{"compound": "amorphous In-Zn-O with In:Zn = 2:1", "system": "O atom (bonded to 3 In and 1 Zn; 2.87 Å from the defect) at an O vacancy (charge 0; the missing O was bonded to 4 In; nearest metals In at 2.0 Å, In at 2.0 Å, In at 2.5 Å, In at 2.6 Å and In at 3.3 Å)", "method": "r²SCAN", "remark": "not checked against measurements; a learned potential made the glass; it may ionize in a larger cell; includes a lasting rearrangement of the glass; with the core hole its sign may differ", "initial-state O 1s binding energy relative to the average for oxygen in the defect-free film [eV]": 0.16, "initial-state O 1s core-level binding energy shift relative to the same atom in the defect-free structure [eV]": 0.31}
{"compound": "amorphous InGaZnO4 generated with a cooling rate of 270 K/ps", "system": "O atom (bonded to 3 In and 1 Zn; 3.43 Å from the defect) at an O vacancy with one H 4.6 Å away (charge +1; as H on metal; the missing O was bonded to 1 In and 3 Zn; the metals nearest to the vacant site are Zn at 1.9 Å, Zn at 2.3 Å, In at 2.6 Å, Zn at 2.9 Å and Ga at 3.2 Å)", "method": "r²SCAN", "remark": "not checked against measurements; a learned potential made the glass; includes a lasting rearrangement of the glass; without the cell's charged background, about 0.2 eV higher per unit of positive charge; with the core hole its sign may differ", "initial-state O 1s binding energy relative to the average for oxygen in the defect-free film [eV]": 0.24, "initial-state O 1s core-level binding energy shift relative to the same atom in the defect-free structure [eV]": 0.18}
{"compound": "amorphous Ga-Zn-O with Ga:Zn = 5:1", "system": "O atom (neighbours Ga at 1.84 Å (which has 4 O), Ga at 1.90 Å (5 O), Ga at 1.94 Å (4 O); 1.95 Å from the defect) at an O vacancy with one H 4.0 Å away (charge +1; as H on metal; the missing O was bonded to 3 Ga; the metals nearest to the vacant site are Ga at 1.7 Å, Ga at 2.1 Å, Ga at 2.4 Å, Ga at 3.0 Å and Ga at 3.4 Å)", "method": "r²SCAN", "remark": "not checked against measurements; a learned potential made the glass; includes a lasting rearrangement of the glass; without the cell's charged background, about 0.2 eV higher per unit of positive charge; with the core hole its sign may differ", "initial-state O 1s binding energy relative to the average for oxygen in the defect-free film [eV]": 0.30, "initial-state O 1s core-level binding energy shift relative to the same atom in the defect-free structure [eV]": 0.94}
{"compound": "amorphous In-Zn oxide (In:Zn = 1:3)", "system": "O atom (bonded to 4 Zn; 3.73 Å from the defect) at interstitial H (charge +1; as a hydroxyl; nearest metals Zn at 2.4 Å, Zn at 2.4 Å, Zn at 2.5 Å, Zn at 2.5 Å and In at 3.0 Å)", "method": "r²SCAN", "remark": "not checked against measurements; a learned potential made the glass; includes a lasting rearrangement of the glass; without the cell's charged background, about 0.2 eV higher per unit of positive charge; with the core hole its sign may differ", "initial-state O 1s binding energy relative to the average for oxygen in the defect-free film [eV]": -0.20, "initial-state O 1s core-level binding energy shift relative to the same atom in the defect-free structure [eV]": 0.08}
{"compound": "amorphous Ga-Zn-O with Ga:Zn = 1:5", "system": "O atom (bonded to 1 Ga and 2 Zn; 3.88 Å from the defect) at interstitial H (charge +1; as a hydroxyl; nearest metals Zn at 2.4 Å, Zn at 2.4 Å, Zn at 2.5 Å, Zn at 2.5 Å and Zn at 2.7 Å)", "method": "r²SCAN", "remark": "not checked against measurements; a learned potential made the glass; without the cell's charged background, about 0.2 eV higher per unit of positive charge; with the core hole its sign may differ", "initial-state O 1s binding energy relative to the average for oxygen in the defect-free film [eV]": -0.04, "initial-state O 1s core-level binding energy shift relative to the same atom in the defect-free structure [eV]": 0.12}
{"compound": "amorphous In-Ga-Zn oxide (In:Ga:Zn = 5:1:6)", "system": "O atom (bonded to 1 Ga and 2 Zn; 3.72 Å from the defect) at an O vacancy (charge 0; the missing O was bonded to 1 In and 3 Zn; nearest metals In at 1.8 Å, Zn at 1.9 Å, Zn at 2.1 Å, Zn at 2.7 Å and Zn at 3.7 Å)", "method": "r²SCAN", "remark": "not checked against measurements; a learned potential made the glass; with the core hole its sign may differ", "initial-state O 1s binding energy relative to the average for oxygen in the defect-free film [eV]": 0.10, "initial-state O 1s core-level binding energy shift relative to the same atom in the defect-free structure [eV]": 0.26}
{"compound": "amorphous In-Zn oxide (In:Zn = 1:5)", "system": "O atom (bonded to 4 Zn; 3.87 Å from the defect) at interstitial H (charge -1; as a hydroxyl; nearest metals Zn at 2.2 Å, Zn at 2.3 Å, Zn at 2.4 Å, Zn at 2.4 Å and Zn at 2.5 Å)", "method": "r²SCAN", "remark": "not checked against measurements; a learned potential made the glass; metals trap two of the electrons, and in HSE06 such forms are almost never as stable as charge +1; includes a lasting rearrangement of the glass; without the cell's charged background, about 0.2 eV higher per unit of positive charge; with the core hole its sign may differ", "initial-state O 1s binding energy relative to the average for oxygen in the defect-free film [eV]": -0.23, "initial-state O 1s core-level binding energy shift relative to the same atom in the defect-free structure [eV]": -0.07}
{"compound": "amorphous In-Ga-Zn oxide (In:Ga:Zn = 3:2:1)", "system": "O atom (bonded to 1 In and 2 Ga; 3.83 Å from the defect) (the higher in shift of 2 such) at an O vacancy holding one H (charge +1; as H on metal; the missing O was bonded to 1 In, 1 Ga and 1 Zn; nearest metals Ga at 1.8 Å, In at 2.1 Å, Zn at 2.3 Å, Ga at 3.1 Å and In at 3.7 Å)", "method": "r²SCAN", "remark": "not checked against measurements; a learned potential made the glass; without the cell's charged background, about 0.2 eV higher per unit of positive charge; with the core hole its sign may differ", "initial-state O 1s binding energy relative to the average for oxygen in the defect-free film [eV]": 0.18, "initial-state O 1s core-level binding energy shift relative to the same atom in the defect-free structure [eV]": -0.01}
{"compound": "amorphous In-Ga oxide (In:Ga = 1:2)", "system": "O atom (bonded to 1 In and 3 Ga; 3.90 Å from the defect) at an O vacancy (charge 0; the missing O was bonded to 3 In and 1 Ga; nearest metals In at 1.7 Å, Ga at 2.1 Å, In at 2.3 Å, In at 2.4 Å and Ga at 3.0 Å)", "method": "r²SCAN", "remark": "not checked against measurements; a learned potential made the glass; with the core hole its sign may differ", "initial-state O 1s binding energy relative to the average for oxygen in the defect-free film [eV]": 0.51, "initial-state O 1s core-level binding energy shift relative to the same atom in the defect-free structure [eV]": 0.21}
{"compound": "a-In–Ga–Zn–O with cation ratio In:Ga:Zn = 1:2:1", "system": "O atom (bonded to 2 In, 1 Ga and 1 Zn; to 1 In, 1 Ga and 1 Zn without the defect; 2.58 Å from the defect) at an O vacancy with two H 2.2 and 4.7 Å away (charge +2; as one H on metal and a hydroxyl; the missing O was bonded to 2 In, 1 Ga and 1 Zn; the metals nearest to the vacant site are Zn at 2.0 Å, Ga at 2.1 Å, In at 2.5 Å, In at 2.9 Å and Ga at 3.2 Å)", "method": "r²SCAN", "remark": "not checked against measurements; a learned potential made the glass; without the cell's charged background, about 0.2 eV higher per unit of positive charge; with the core hole its sign may differ", "initial-state O 1s binding energy relative to the average for oxygen in the defect-free film [eV]": 0.24, "initial-state O 1s core-level binding energy shift relative to the same atom in the defect-free structure [eV]": 0.73}
{"compound": "amorphous In-Ga oxide (In:Ga = 1:5)", "system": "O atom (bonded to 3 Ga; 3.74 Å from the defect) at interstitial H (charge +1; as a hydroxyl; nearest metals Ga at 2.4 Å, Ga at 2.5 Å, In at 2.5 Å, Ga at 2.7 Å and Ga at 3.3 Å)", "method": "r²SCAN", "remark": "not checked against measurements; a learned potential made the glass; without the cell's charged background, about 0.2 eV higher per unit of positive charge; with the core hole its sign may differ", "initial-state O 1s binding energy relative to the average for oxygen in the defect-free film [eV]": 0.36, "initial-state O 1s core-level binding energy shift relative to the same atom in the defect-free structure [eV]": 0.33}
{"compound": "a-In–Ga–Zn–O with cation ratio In:Ga:Zn = 2:3:1", "system": "O atom (bonded to 1 In and 2 Ga; 2.82 Å from the defect) at interstitial H (charge -1; as a hydroxyl; nearest metals Ga at 2.4 Å, Zn at 2.6 Å, In at 2.8 Å, Ga at 3.0 Å and Ga at 3.1 Å)", "method": "r²SCAN", "remark": "not checked against measurements; a learned potential made the glass; metals trap two of the electrons, and in HSE06 such forms are almost never as stable as charge +1; includes a lasting rearrangement of the glass; without the cell's charged background, about 0.2 eV higher per unit of positive charge; with the core hole its sign may differ", "initial-state O 1s binding energy relative to the average for oxygen in the defect-free film [eV]": -0.33, "initial-state O 1s core-level binding energy shift relative to the same atom in the defect-free structure [eV]": 0.07}
{"compound": "amorphous Ga-Zn-O with Ga:Zn = 1:2", "system": "O atom (neighbours Ga at 1.83 Å (which has 4 O), Ga at 1.87 Å (4 O), Zn at 2.03 Å (4 O)), no defects, quench #6", "method": "r²SCAN", "remark": "not checked against measurements; a learned potential made the glass", "initial-state O 1s binding energy relative to the average for oxygen in the defect-free film [eV]": 0.45}
{"compound": "amorphous In-Ga-O with In:Ga = 2:1", "system": "O atom (bonded to 3 In and 1 Ga; 2.43 Å from the defect) at an O vacancy holding one H (charge -1; as H on metal; the missing O was bonded to 2 In and 1 Ga; nearest metals Ga at 1.9 Å, In at 2.2 Å, In at 2.3 Å, In at 3.0 Å and In at 3.6 Å)", "method": "r²SCAN", "remark": "not checked against measurements; a learned potential made the glass; it may ionize in a larger cell; metals trap two of the electrons, and in HSE06 such forms are almost never as stable as charge +1; includes a lasting rearrangement of the glass; without the cell's charged background, about 0.2 eV higher per unit of positive charge; with the core hole its sign may differ", "initial-state O 1s binding energy relative to the average for oxygen in the defect-free film [eV]": 0.23, "initial-state O 1s core-level binding energy shift relative to the same atom in the defect-free structure [eV]": 0.23}
{"compound": "a-In–Ga–Zn–O with cation ratio In:Ga:Zn = 1:1:2", "system": "O atom (bonded to 1 Ga and 2 Zn; 2.95 Å from the defect) at an O vacancy with one H 3.1 Å away (charge -1; as H on metal; the missing O was bonded to 2 Ga and 1 Zn; the metals nearest to the vacant site are In at 1.8 Å, Zn at 2.1 Å, Ga at 2.7 Å, In at 3.0 Å and Ga at 3.1 Å)", "method": "r²SCAN", "remark": "not checked against measurements; a learned potential made the glass; it may ionize in a larger cell; metals trap two of the electrons, and in HSE06 such forms are almost never as stable as charge +1; without the cell's charged background, about 0.2 eV higher per unit of positive charge; with the core hole its sign may differ", "initial-state O 1s binding energy relative to the average for oxygen in the defect-free film [eV]": -0.07, "initial-state O 1s core-level binding energy shift relative to the same atom in the defect-free structure [eV]": 0.01}
{"compound": "amorphous Ga-Zn-O with Ga:Zn = 1:1", "system": "O atom (bonded to 3 Ga; 2.67 Å from the defect) at an O vacancy holding two H (charge 0; as two H on metals; the missing O was bonded to 2 Ga and 1 Zn; nearest metals Ga at 1.8 Å, Ga at 2.1 Å, Zn at 2.1 Å, Ga at 3.5 Å and Zn at 3.7 Å)", "method": "r²SCAN", "remark": "not checked against measurements; a learned potential made the glass; with the core hole its sign may differ", "initial-state O 1s binding energy relative to the average for oxygen in the defect-free film [eV]": 0.20, "initial-state O 1s core-level binding energy shift relative to the same atom in the defect-free structure [eV]": 0.15}